Simulation summary

Compound	System	Method	d_min(Cu-Si) [Å]	d_min(Cu-Co) [Å]	Cu solute Bader net charge [e]	Δδn (normal expansion, relative to clean GB) [Å]
Cu_Si substitutional defect at the Σ3 (112)/[1-10] symmetric tilt GB in fluorite CoSi2	segregant areal density 2.89 nm^-2	r²SCAN	2.40	2.43	-0.03	-0.06